DFT results

[r2SCAN] polar orthorhombic (Pca21) ZrO2 with Mg on 6.25% of the cation sites and compensating vacancies on 3.12% of the O sites, (001) film at 0% biaxial strain, one quasi-random Zr30Mg2O62 cell, lowest unconstrained path found for polarization reversal in 32 formula units (remark: not checked against measurements; the polar phase is strongly distorted; its saddle is one of uniform reversal): switching barrier = 13.1 meV per formula unit